DFT results

- short-circuited Ru(0001)/HfO₂(111)/Ru(0001) capacitor with a polar Pca2_1 film, 6 cation planes thick, hcp Ru strained to fit the film, abrupt single-domain model, polarization counted from cubic fluorite, with 1/2 O removed and 1/2 N added for each outermost cation at its top interface, polarized toward the top interface, planes counted from the interface that the polarization points away from: r2SCAN+rVV10 (remark: not checked against measurements) out-of-plane polar offset Δz(cation–anion) at cation plane 1 0.14 Å, out-of-plane polar offset Δz(cation–anion) at cation plane 2 0.17 Å, out-of-plane polar offset Δz(cation–anion) at cation plane 3 0.16 Å, out-of-plane polar offset Δz(cation–anion) at cation plane 4 0.16 Å, out-of-plane polar offset Δz(cation–anion) at cation plane 5 0.16 Å
- polar orthorhombic Hf₀.₅Zr₀.₅O₂(111) thin film (space group Pca2_1) with platinum (111) top and bottom electrodes shorted together, 6 cation planes thick, ordered alloy, fcc Pt strained to fit the film, abrupt single-domain model, polarization counted from cubic fluorite, with 1/2 O removed and 1/2 N added for each outermost cation at its top interface, polarized toward the top interface, planes counted from the interface that the polarization points away from: r2SCAN+rVV10 (remark: not checked against measurements; an electrode reconstructed) out-of-plane polar offset Δz(cation–anion) at cation plane 1 0.12 Å, out-of-plane polar offset Δz(cation–anion) at cation plane 2 0.16 Å, out-of-plane polar offset Δz(cation–anion) at cation plane 3 0.16 Å, out-of-plane polar offset Δz(cation–anion) at cation plane 4 0.16 Å, out-of-plane polar offset Δz(cation–anion) at cation plane 5 0.16 Å
- a shorted capacitor of tetragonal (P4mm) PbZr0.5Ti0.5O3 (001) between TiC(001) electrodes, 16 cation planes thick, ending in (Zr,Ti)O2 below and PbO above, ordered alloy, rock-salt TiC strained to fit the film, abrupt single-domain model, polarized away from the top interface, planes counted from the interface that the polarization points away from: r2SCAN+rVV10 (remark: not checked against measurements; the electrode is strained by up to 7.7%) out-of-plane polar offset Δz(cation–anion) at cation plane 1 0.42 Å, out-of-plane polar offset Δz(cation–anion) at cation plane 2 0.28 Å, out-of-plane polar offset Δz(cation–anion) at cation plane 3 0.40 Å, out-of-plane polar offset Δz(cation–anion) at cation plane 4 0.30 Å, out-of-plane polar offset Δz(cation–anion) at cation plane 5 0.39 Å, out-of-plane polar offset Δz(cation–anion) at cation plane 6 0.30 Å
- Rh(001)/P4mm-PbZr₀.₅Ti₀.₅O₃(001)/Rh(001) junction in short circuit, 16 cation planes thick, ending in (Zr,Ti)O2 below and PbO above, ordered alloy, fcc Rh strained to fit the film, single domain, polarized toward the top interface, planes counted from the interface that the polarization points away from: r2SCAN+rVV10 (remark: not checked against measurements; the electrode is strained by up to 6.0%) out-of-plane polar offset Δz(cation–anion) at cation plane 1 0.33 Å, out-of-plane polar offset Δz(cation–anion) at cation plane 2 0.45 Å, out-of-plane polar offset Δz(cation–anion) at cation plane 3 0.36 Å, out-of-plane polar offset Δz(cation–anion) at cation plane 4 0.47 Å, out-of-plane polar offset Δz(cation–anion) at cation plane 5 0.35 Å, out-of-plane polar offset Δz(cation–anion) at cation plane 6 0.47 Å